Crystal, System, Method, Remark, Result
InGaZnO4 with an amorphous structure, "In atom (neighbours O at 2.12, 2.13, 2.14, 2.16, 2.19 and 2.24 Å; nearest metal Zn at 3.05 Å; 2.8 Å from the defect) at interstitial H (charge +1; as a hydroxyl; nearest metals Ga at 2.3 Å, In at 2.5 Å, Zn at 2.5 Å, In at 2.8 Å and In at 3.4 Å)", LAK on r²SCAN geometries, "such values missed their lab check, which had only other elements; a learned potential made the glass; includes a lasting rearrangement of the glass", C_Q(¹¹⁵In) -53 MHz; η_Q 0.64
amorphous InZnO_x (In/Zn = 5/1), "In atom (bonded to 6 O at 2.12 to 2.28 Å), quenched sample no. 5, free of defects", r²SCAN with semicore states, "such values missed their lab check, which had only other elements; a learned potential made the glass", C_Q(¹¹⁵In) 178 MHz
"amorphous mixed oxide of indium, gallium and zinc in the atomic proportions 2:1:1", "In atom (with a share of the trapped electrons; neighbours O at 2.19, 2.20 and 2.26 Å; nearest metal Zn at 2.61 Å; 2.71 Å from the defect) at interstitial H (charge -1; as a hydroxyl; nearest metals Ga at 2.4 Å, In at 2.5 Å, Ga at 2.7 Å, Zn at 2.7 Å and In at 2.7 Å)", r²SCAN, "such values missed their lab check, which had only other elements; a learned potential made the glass; metals trap two of the electrons, and in HSE06 such forms are almost never as stable as charge +1; includes a lasting rearrangement of the glass", C_Q(¹¹⁵In) -355 MHz; η_Q 0.16
amorphous In-Ga oxide (In:Ga = 1:2), "In atom (bonded to 5 O; 3.16 Å from the defect) at interstitial H (charge -1; as H on metal; nearest metals Ga at 1.6 Å, Ga at 1.8 Å, Ga at 2.9 Å, Ga at 3.1 Å and In at 3.2 Å)", LAK on r²SCAN geometries, "such values missed their lab check, which had only other elements; a learned potential made the glass; usually not the lowest form at this charge; includes a lasting rearrangement of the glass", C_Q(¹¹⁵In) -224 MHz
amorphous In-Ga-Zn oxide (In:Ga:Zn = 2:3:1), "In atom (bonded to 6 O at 2.16 to 2.29 Å), defect-free, quenched sample 4", r²SCAN with semicore states, "such values missed their lab check, which had only other elements; a learned potential made the glass", C_Q(¹¹⁵In) -135 MHz
"amorphous mixed oxide of indium, gallium and zinc in the atomic proportions 1:2:1", "In atom (bonded to 6 O; to 7 O without the defect; 2.33 Å from the defect) at an O vacancy (charge 0; the missing O was bonded to 1 In and 2 Ga; nearest metals Ga at 1.5 Å, Ga at 1.6 Å, In at 2.3 Å, Zn at 2.9 Å and Zn at 2.9 Å)", r²SCAN, "such values missed their lab check, which had only other elements; a learned potential made the glass", C_Q(¹¹⁵In) -139 MHz; η_Q 0.89
amorphous In-Ga-Zn oxide (In:Ga:Zn = 2:1:2), "In atom (bonded to 5 O; 3.89 Å from the defect) at an O vacancy (charge 0; the missing O was bonded to 2 In and 1 Ga; nearest metals In at 1.5 Å, In at 2.0 Å, Ga at 2.1 Å, Ga at 3.2 Å and Zn at 3.4 Å)", HSE06 on r²SCAN geometries, "such values missed their lab check, which had only other elements; a learned potential made the glass", C_Q(¹¹⁵In) -208 MHz
amorphous InGaO_x (In/Ga = 3/1), "In atom (bonded to 6 O at 2.13 to 2.33 Å), quenched sample no. 7, free of defects", r²SCAN with semicore states, "such values missed their lab check, which had only other elements; a learned potential made the glass; the sign means little, as η is near 1", C_Q(¹¹⁵In) 232 MHz
amorphous InGaO_x (In/Ga = 2/1), "In atom (bonded to 6 O at 2.07 to 2.31 Å), quenched sample no. 4, free of defects", r²SCAN with semicore states, "such values missed their lab check, which had only other elements; a learned potential made the glass", C_Q(¹¹⁵In) 174 MHz
amorphous In-Zn oxide (In:Zn = 2:1), "In atom (bonded to 6 O at 2.09 to 2.26 Å), defect-free, quenched sample 6", LAK on r²SCAN geometries, "such values missed their lab check, which had only other elements; a learned potential made the glass", C_Q(¹¹⁵In) 188 MHz
amorphous In-Ga-Zn oxide (In:Ga:Zn = 10:1:1), "In atom (bonded to 5 O at 2.04 to 2.32 Å), defect-free, quenched sample 6", r²SCAN with semicore states, "such values missed their lab check, which had only other elements; a learned potential made the glass", C_Q(¹¹⁵In) -203 MHz
amorphous In-Ga-Zn oxide (In:Ga:Zn = 3:2:1), "In atom (bonded to 5 O at 2.08 to 2.24 Å), defect-free, quenched sample 6", LAK on r²SCAN geometries, "such values missed their lab check, which had only other elements; a learned potential made the glass", C_Q(¹¹⁵In) -104 MHz